* LiF, gap: HSE06, wavelength: 589, thickness: 500: r2SCAN+rVV10 with independent particles and HSE06's gap spread of the onset of absorption between polarisations 0.00 eV, absorption coefficient at 589 nm 0.00 per μm, limiting solar efficiency of a film 500 nm thick 0.0 %, electronic permittivity by independent particles 1.93, Abbe number 140.2 [experiment: electronic permittivity 1.9 (table mostly at 300 K)]
* Gd$_{8}$Si$_{4}$O$_{19}$ in P1, gap: HSE06, wavelength: 589, thickness: 500: r2SCAN with independent particles and HSE06's gap spread of the onset of absorption between polarisations 0.03 eV, absorption coefficient at 589 nm 0.00 per μm, limiting solar efficiency of a film 500 nm thick 0.0 %, electronic permittivity by independent particles 3.61, Abbe number 41.3
* Rb$_{2}$VSe$_{3}$ in C2/m, gap: HSE06, wavelength: 589, thickness: 500: r2SCAN+rVV10 with independent particles and HSE06's gap spread of the onset of absorption between polarisations 0.45 eV, absorption coefficient at 589 nm 0.00 per μm, limiting solar efficiency of a film 500 nm thick 11.1 %, electronic permittivity by independent particles 4.53
* RbAgZrSeS$_{2}$ in P2$_{1}$/m, gap: HSE06, wavelength: 589, thickness: 500: r2SCAN with independent particles and HSE06's gap spread of the onset of absorption between polarisations 0.46 eV, absorption coefficient at 589 nm 1.39 per μm, limiting solar efficiency of a film 500 nm thick 15.8 %, electronic permittivity by independent particles 6.42
* Tl2Ba5Mn5(SO4)12 in P2, gap: own, wavelength: 589, thickness: 500: r2SCAN+U with independent particles and r2SCAN+U's gap spread of the onset of absorption between polarisations 0.28 eV, absorption coefficient at 589 nm 0.07 per μm, limiting solar efficiency of a film 500 nm thick 2.6 %, electronic permittivity by independent particles 2.92
* Ag$_{5}$CuV$_{2}$O$_{8}$ in P1, gap: HSE06, wavelength: 589, thickness: 500: r2SCAN with independent particles and HSE06's gap spread of the onset of absorption between polarisations 0.12 eV, absorption coefficient at 589 nm 0.00 per μm, limiting solar efficiency of a film 500 nm thick 13.0 %, electronic permittivity by independent particles 5.87
* KZnP in P6$_{3}$/mmc, gap: HSE06, wavelength: 589, thickness: 500: r2SCAN+rVV10 with independent particles and HSE06's gap spread of the onset of absorption between polarisations 1.17 eV, absorption coefficient at 589 nm 2.39 per μm, limiting solar efficiency of a film 500 nm thick 24.7 %, electronic permittivity by independent particles 6.75
* Ba$_{2}$Cd$_{3}$O$_{5}$ in C2/m, gap: HSE06, wavelength: 589, thickness: 500: r2SCAN with independent particles and HSE06's gap spread of the onset of absorption between polarisations 0.26 eV, absorption coefficient at 589 nm 0.00 per μm, limiting solar efficiency of a film 500 nm thick 8.5 %, electronic permittivity by independent particles 4.40
* CaAl$_{2}$ThO$_{6}$ in Pmn2$_{1}$, gap: HSE06, wavelength: 193, thickness: 500: r2SCAN with independent particles and HSE06's gap spread of the onset of absorption between polarisations 0.00 eV, absorption coefficient at 193 nm 0.00 per μm, limiting solar efficiency of a film 500 nm thick 0.0 %, electronic permittivity by independent particles 3.70, Abbe number 56.7
* Ru$_{11}$TcO$_{47}$Br in P1, gap: HSE06, wavelength: 589, thickness: 500: r2SCAN with independent particles and HSE06's gap spread of the onset of absorption between polarisations 0.12 eV, absorption coefficient at 589 nm 0.00 per μm, limiting solar efficiency of a film 500 nm thick 4.8 %, electronic permittivity by independent particles 5.21, Abbe number 8.4
* Mg7Be8InS16 in P1, gap: own, wavelength: 589, thickness: 500: r2SCAN with independent particles and r2SCANh's gap spread of the onset of absorption between polarisations 0.09 eV, absorption coefficient at 589 nm 2.67 per μm, limiting solar efficiency of a film 500 nm thick 21.2 %, electronic permittivity by independent particles 4.97
* Mg$_{3}$Hg$_{2}$Be$_{5}$F$_{20}$ in I4$_{1}$/a, gap: HSE06, wavelength: 589, thickness: 500: r2SCAN with independent particles and HSE06's gap spread of the onset of absorption between polarisations 0.01 eV, absorption coefficient at 589 nm 0.00 per μm, limiting solar efficiency of a film 500 nm thick 0.0 %, electronic permittivity by independent particles 2.25, Abbe number 81.9